β-gallium oxide (space group C2/m), Si–In defect pair (Si_{Ga}–In_{Ga}), charge +1, at a 6-fold site of Ga and a 4-fold site of Ga, C1 symmetry by HSE06 at r2SCAN's lattice -> average distance between the defect Si atom and 4 neighboring O atoms 1.645 angstrom
the reaction TaCl5* → TaCl4* + Cl* on Si-terminated TaSi2(10-12) precovered with 3.9 N(CH3)2 per nm², 1.53 nm² cell by harmonic transition-state theory on optB88-vdW//rev-vdW-DF2 (remark: the same calculation in rev-vdW-DF2 missed its lab check on clean surfaces' barriers; the layer rearranges into a higher form than its reference, and a lower one may exist; the barrier may be far too high, as the top wasn't joined to the reactant; no saddle, as the path falls straight to the products; may be too fast, as any rise to the separated fragments isn't counted) -> log10(kf/s⁻¹) at 200 °C -4.2, log10(kf/s⁻¹) at 300 °C -1.5, log10(kf/s⁻¹) at 400 °C 0.4, log10(sr) at 300 °C, with sr the reactive sticking coefficient without blocking by the layer -10.8
Cd-doped wurtzite ZnO with Cd on 8.33% of cation sites, (0001) film at +2% biaxial strain, one quasi-random Zn44Cd4O48 cell by r2SCAN+rVV10 -> mean qB(Zn) 1.29 e, mean qB(Cd) 1.22 e, mean qB(O) -1.28 e
reconstructed bare m-HfO2 (001) doped with S on O sites (11.4 nm⁻²), recoil ejection of Hf from the surface, kick along the outward normal to the Hf atom, which has 2 Hf-O and 5 Hf-S bonds to the surface and lies 1.36 Å below the highest atom, 1.06 nm² cell at 0 K, one trajectory after a recoil of 21.3 eV by r2SCAN molecular dynamics -> potential energy change at 10.59 fs 1.41 eV, potential energy change at 22.62 fs 3.47 eV, potential energy change at 35.52 fs 4.67 eV, potential energy change at 46.81 fs 5.96 eV, potential energy change at 61.08 fs 7.21 eV, potential energy change at 73.75 fs 7.98 eV
gaseous RuBr(CO)4, name: bromotetracarbonylruthenium by binary-encounter-Bethe (BEB) theory on G0W0 levels//ωB97X-D3(BJ) (remark: not checked against measurements) -> electron-impact total ionization cross section (TICS) at 8 eV 0.0186 Å², electron-impact total ionization cross section (TICS) at 10 eV 0.423 Å², electron-impact total ionization cross section (TICS) at 12 eV 1.67 Å², electron-impact total ionization cross section (TICS) at 15 eV 3.81 Å², electron-impact total ionization cross section (TICS) at 20 eV 7.69 Å², electron-impact total ionization cross section (TICS) at 30 eV 14.3 Å²
4H-silicon carbide (space group P63mc), vacancy–S defect pair (V_{Si}–S_{C}), 4H polytype, charge 0, spin 1, on the hexagonal site of C and the hexagonal site of Si, about Cs symmetry, nucleus: Si with 4 C at 1.82 to 1.92 Å, 3.69 Å from the atom with the most spin, mean of 2 alike by DD-PBE0 on HSE06 geometries -> atomic spin population (Voronoi partitioning) 0.009 electrons
α-alumina, O-site C, net spin 0 μB at charge +6 and 1 μB at charge +5, in a metastable form at charge +5 by HISS (remark: it has rearranged away from the named sites; one charge is never the lowest (negative U); the same atoms are lower as another defect; an unsure charge correction; this method missed its lab check) -> (6+/5+) CTL above the VBM 3.35 eV, (6+/5+) CTL below the CBM 6.09 eV
reaction [Ti(H2O)6]³⁺ + C2H6O7P2²⁻ ⇌ [Ti(C2H6O7P2)(H2O)4]⁺ + 2 H2O in aqueous solution, ligand, in any protonation state: 1-hydroxyethane-1,1-diphosphonate by ωB97M-V/SMD//B3LYP-D4 with 12 explicit outer waters (remark: this method missed its lab check; the method's mean absolute error on like measurements is 2.5 log units) -> log10 of the stability constant at 25 °C 8.3, standard free energy of reaction (ΔG°_r, 25 °C) -47.3 kJ mol⁻¹
reconstructed SrO-terminated tetragonal SrTiO3(001) after hydroxylation, with bridging OH on two Sr and lattice OH, carrying 5.0 adsorbed HF per nm², 1.21 nm² cell by RPBE//r2SCAN+rVV10 (remark: a rebuilt layer, which a real surface needn't reach) -> change in the vacuum level from the unmodified surface, with potentials aligned deep in the slab 0.83 eV
oxygen vacancy with incorporated nitrogen near the interface between amorphous ZrO2 and the amorphous SiO2 beneath it, 1.2 Å into the amorphous ZrO2 from interface 1 by HSE06 hybrid DFT (remark: one site in one model; a metastable level; this method missed its lab check) -> (0/-1) charge transition level above the a-ZrO2 VBM 1.89 eV
amorphous In-Ga-O with In:Ga = 2:1, O atom (bonded to 2 In and 1 Ga at 1.82 to 2.22 Å), defect-free, quenched sample 4 by LAK on r2SCAN geometries (remark: such values missed their lab check; a learned potential made the glass; the sign means little, as η is near 1) -> ¹⁷O quadrupole coupling constant (C_Q) -5.70 MHz
gaseous SnCl3(NiPr2), name: trichloro(diisopropylamido)tin by binary-encounter-Bethe (BEB) theory on Hartree-Fock orbitals with an ωB97M-V threshold (remark: this method missed its lab check) -> maximum total electron ionization cross section σ_max 29.2 Å²
Co/Rh(111) (single adatom, 3% biaxial compression) by transition-state theory on r2SCAN+rVV10 with PBEsol's prefactor (remark: not checked against measurements; the slab's magnetism may be an artefact; only a scale, as the barrier is under 3 kT) -> single-path hopping rate in the most favourable direction at 250 °C 2.1e+11 s⁻¹, single-path hopping rate in the most favourable direction at 400 °C 3.7e+11 s⁻¹
Ge(111), with one H on each top Ge atom, ordered monolayer of the alkyne C14H26 (Ge-H* + R-C≡CH → Ge-CH=CHR*, R = dodecyl) by BEEF-vdW on rev-vdW-DF2 geometries (remark: not checked against measurements; a small difference, which magnifies errors) -> energy change per molecule added on taking the packing density from 3.61 to 4.81 per nm² (negative if energy is released) -2.5 eV
Ge vacancy near the HfO2/Ge(001) interface, 7.5 Å into the Ge from interface 1, the upper (001) face of Ge against HfO2, at a site bonded to 4 Ge by r2SCAN meta-GGA (remark: one site in one model; includes a wider rearrangement of the stack; a nearby site is lower; a lower state of another sort isn't counted; not converged with the cell's size; the same calculation in HSE06 missed its lab check) -> U_eff (q = 0) 0.47 eV
the first intermediate in the aqueous cleavage of the Si-N bond of Si(OSiH3)3-NHSiH3 (a cluster model of silicon oxynitride) by H2PO4⁻, 3 further explicit waters, etchant at 1 mol/L, associative path; at this point: adduct by ωB97M-V/SMD//B3LYP-D4 -> WBI(Si–N_leaving) 0.75, partial charge on the central Si from IAO population analysis 1.80 e, partial charge on the leaving nitrogen from intrinsic atomic orbital analysis -1.16 e
reaction Ru(cymene)(chd)* → Ru(chd)* + cymene* on Ru(0001) precovered with 5.7 NH per nm², 1.59 nm² cell, chd: 1,3-cyclohexadiene, cymene: p-cymene by r2SCAN+rVV10//rev-vdW-DF2 (remark: the same calculation in rev-vdW-DF2 missed its lab check on clean surfaces' barriers; the path may rise further; any barrier to entering the layer is left out; only an estimate, as no saddle converged) -> transition-state level on the energy profile, with the gas-phase reactant as zero -0.36 eV
tungsten (space group Im-3m), kink in the step along [1-11] on the (110) surface, unreconstructed, from the vicinal (13 11 -4) and (11 7 -2) surfaces with kinks 9.1 and 7.3 Å apart and terraces 9.3 and 8.7 Å wide, mean of its two sorts of kink by LDA on rescaled PBEsol geometries (remark: the same calculation in r2SCAN+rVV10 missed its lab check) -> E_kink 456 meV, average thermal kink spacing estimated at 25 °C for non-interacting kinks 7e+06 nm, average thermal kink spacing estimated at 200 °C for non-interacting kinks 9800 nm, average thermal kink spacing estimated at 400 °C for non-interacting kinks 350 nm
CH on O/Ir(111) at an O precoverage of 9.7 atoms/nm², 1.03 nm² cell by rev-vdW-DF2 (remark: this method missed its lab check on clean surfaces; the layer rearranges into a higher form than its reference, and a lower one may exist; the search may have missed a lower arrangement of the layer) -> ΔE_form (ref. CH4(g) and H2(g)) 1.50 eV, change in adsorption energy relative to the clean surface (positive = weaker binding) 1.09 eV
freestanding HfO2 membrane with (001) faces and 6 cation layers, derived from the monoclinic P21/c polymorph, 2×1 cell, bare, doped with 2 Lu for Hf and 1 O vacancy per 53 Å² cell, dopants in the second cation layer by r2SCAN+rVV10 (remark: not checked against measurements; includes a move of the O vacancy to the surface) -> mean change on doping in the bond vectors of cation layer 1, counted from the face near the dopants 0.67 angstrom, mean change on doping in the bond vectors of cation layer 2, counted from the face near the dopants 0.21 angstrom, mean change on doping in the bond vectors of cation layer 3, counted from the face near the dopants 0.09 angstrom, mean change on doping in the bond vectors of cation layer 4, counted from the face near the dopants 0.03 angstrom, mean change on doping in the bond vectors of cation layer 5, counted from the face near the dopants 0.02 angstrom, mean change on doping in the bond vectors of cation layer 6, counted from the face near the dopants 0.01 angstrom
H-terminated Si(111) (one H per surface Si) after addition of 2.6 HF per nm², recoil ejection of Si2HF3 from the surface, kick along the outward normal to the group Si2HF3 as a whole, which has 2 Si-Si bonds to the surface and whose Si lies 2.96 Å below the highest atom, 1.15 nm² cell at 0 K, one trajectory after a recoil of 15.97 eV by r2SCAN molecular dynamics -> Si2HF3 height at 80.8 fs relative to its initial position 3.51 angstrom
amorphous In-Ga-Zn-O (In:Ga:Zn = 2:3:1), O atom (bonded to 1 Ga and 2 Zn; 3.01 Å from the defect) at interstitial H (charge +1; as a hydroxyl; nearest metals Ga at 2.6 Å, Zn at 2.6 Å, In at 2.7 Å, In at 2.7 Å and In at 2.7 Å) by r2SCAN meta-GGA (remark: such values missed their lab check; a learned potential made the glass; the structure isn't a minimum in HSE06; includes a lasting rearrangement of the glass) -> ¹⁷O quadrupole coupling constant (C_Q) 3.65 MHz, quadrupole asymmetry parameter η 0.66
monoclinic ZrO2 (space group P21/c), Ti on Zr's site, net spin 0 μB at charge 0 and 1 μB at charge -1 by HISS (remark: such values missed their lab check) -> reorganization energy in charge state 0, from the optimized geometry of charge state -1 1.12 eV, Huang–Rhys factor S for relaxation in charge state 0 from the geometry of charge state -1 18, effective vibrational quantum ħΩ at charge 0 along the generalized coordinate Q between charge states 0 and -1 57 meV, reorganization energy in charge state -1, from the optimized geometry of charge state 0 1.20 eV, Huang–Rhys factor S for relaxation in charge state -1 from the geometry of charge state 0 20, effective vibrational quantum ħΩ at charge -1 along the generalized coordinate Q between charge states 0 and -1 54 meV
GaN(10-10) with 1 ML NH2 atop surface Ga and 1 ML H atop surface N (one per site), band of the N-H stretch of hydrogen-bonded NH2 bonded to Ga (one mode per cell) at the reacting site after the step N-H* + SiMe3(NMe2) → N-SiMe3* + HNMe2, 1.0 nm² cell by rev-vdW-DF2 (remark: the product may have lower forms) -> harmonic vibrational wavenumber ν̃ 3275 1/cm
metal–ferroelectric–metal stack (P4mm KNbO3 (001) film, IrAl (001) electrodes with Ir termination, short-circuited), 16 cation planes thick, ending in NbO2 below and KO above, CsCl-type IrAl strained to fit the film, abrupt single-domain model, polarized toward the top interface, reached by spontaneous reversal from the opposite polarity by PBEsol on r2SCAN+rVV10 geometries (remark: not checked against measurements; the electrode is strained by up to 6.1%; sensitive to the k-mesh; carriers spilled into the film in r2SCAN+rVV10, so barriers and fields reflect a pinned band edge, not the interface) -> out-of-plane electric field in the film (negative when opposite to the polarization) -1.2 MV/cm
CH3CH2O adsorbed on Mo(110) precovered with 1.1 PhMe per nm², 1.75 nm² cell by RPBE//rev-vdW-DF2 (remark: the same calculation in rev-vdW-DF2 missed its lab check on clean surfaces) -> formation energy w.r.t. CH4(g) + H2O(g) + H2(g) 1.08 eV
amorphous In-Ga oxide (In:Ga = 1:5), In atom (bonded to 6 O; 3.18 Å from the defect) at interstitial H (charge -1; as H on metal; nearest metals Ga at 1.6 Å, Ga at 2.3 Å, Ga at 2.4 Å, Ga at 2.9 Å and In at 3.2 Å) by LAK on r2SCAN geometries (remark: such values missed their lab check, which had only other elements; a learned potential made the glass; usually not the lowest form at this charge) -> C_Q (e²qQ/h) of ¹¹⁵In 224 MHz
Sn(CH3)I3 + HI → SnI4 + CH4 TS (protolysis, gas phase), singlet path by ωB97X-D3(BJ) -> imaginary frequency ν‡ (absolute value) 1296 1/cm, Hirshfeld charge of the first reactant fragment 0.18 e
the reaction Si2H6* → 2 SiH3* on Si-terminated tetragonal MoSi2(112) precovered with 1.8 C6H6 per nm², 1.65 nm² cell by harmonic transition-state theory on optB88-vdW//rev-vdW-DF2 (remark: the same calculation in rev-vdW-DF2 missed its lab check on clean surfaces' barriers) -> log10(kf/s⁻¹) at 200 °C 0.5, log10(kf/s⁻¹) at 300 °C 2.4, log10(kf/s⁻¹) at 400 °C 3.8, log10(sr) at 300 °C, with sr the reactive sticking coefficient without blocking by the layer -7.5
glassy TeO2, reaction Te-O + HF → Te-F + H-O of one molecule with one Te-O bond, at one 1.91 Å bond picked as typical, with the attacked Te bonded to 3 O, and the leaving O to 2 Te at an angle of 131° to the bond by r2SCAN on r2SCAN+rVV10 geometries (remark: the same calculation in r2SCAN+rVV10 missed its lab check on reaction energies; a learned potential made the glass; the molecule splits at another bond first; the attacked bond doesn't fully break) -> product-state energy with the free molecule plus empty glass as the zero of energy (negative = more stable) -0.07 eV
Fe cluster of 6 atoms on β-Si3N4(10-10) carrying 4.5 NH2/nm² and 4.5 NH/nm², lowest heaped or upright form by r2SCAN+rVV10 -> minimum Fe-Fe interatomic distance in the cluster 2.28 angstrom, d_min to surface N 2.14 angstrom, net Bader charge of the cluster 0.10 e, cluster net spin magnetic moment from Hirshfeld analysis 19.6 Bohr magnetons, binding energy of the cluster to the surface, relative to the free cluster in the same frozen geometry (positive if bound) 3.22 eV
formation of [Pt(C2H4NO2)(OH)3(H2O)] from [Pt(OH)4(H2O)2] and C2H5NO2 in aqueous solution with release of 2 H2O, ligand, in any protonation state: glycinate by ωB97M-V/SMD//B3LYP-D4 with 12 explicit outer waters (remark: not checked against measurements, and ωB97M-V/SMD's mean absolute error on binding constants is 2.5 log units) -> log K at 25 °C 11.8, standard free energy of reaction (ΔG°_r, 25 °C) -67.1 kJ mol⁻¹